Q: What does r2SCAN give for TlCuTiSe3 [#11] (on the lattice of TlCuTiTe3)?
A: The calculated direct band gap is 0.624 eV.

Q: What does HSE06+D3(BJ) give for In2AlGaSe6 [R3m] (-0.75% uniaxial strain along [11-20])?
A: The calculated direct band gap is 1.446 eV.